Compound & System & Functional & Remark & Forward reaction barrier from the adsorbed state [eV] & ΔE_TS with reactants at infinite separation as reference [eV] & Reverse activation energy from the adsorbed products [eV] & Energetic span δE, max(E_j − E_i) with state j after state i, desorption included [eV] \\
\hline
α-cristobalite SiO2(101) with single silanols (one OH per surface Si) at 4.9 per nm² & reaction O-WCl4* + H2 → O-WHCl3* + HCl (co-reactant's ligand exchange; following O-H* + WCl5 → O-WCl4* + HCl; the grafted W is bonded to one O and one OH of the surface), cell cross-section 1.63 nm² parallel to the surface & HSE06-D3(BJ)//r2SCAN+rVV10 with a ωB97M-V cluster correction & r2SCAN+rVV10 missed its lab check on barriers & 1.15 & 1.04 & 0.46 & 1.15 \\